First-principles data

## KCdP (space group P63/mmc)
r2SCAN results
volume: 27.8 Å³/atom